DFT results

Compound & Case & Method & Remark & Transition-state energy (relative to the separated reactants) [eV] & Activation barrier (from the adsorbed state) [eV] & Shift of the transition-state energy by the inhibitor (inhibited less uninhibited surface, each at its best site) [eV] \\
\hline
amorphous SiO$_{2}$ surface bearing 4.1 OH groups per nm² & reaction O-H* + Ru(cymene)(chd) → O-Ru(cymene)(chd·H)* (Ru(cymene)(chd) = (1,3-cyclohexadiene)(p-cymene)ruthenium) at a full inhibitor layer of bis(dimethylamino)dimethylsilane (bound by SiMe2(NMe2)2 + H* → SiC4H12N* + C2H7N; 2.1 per nm²), 1.45 nm² cell & rev-vdW-DF2//r2SCAN+rVV10 & not checked against measurements; an unconfirmed saddle; one patch of a glass that a learned potential made; the slab has a lower form & 1.13 & 1.86 & 1.60 \\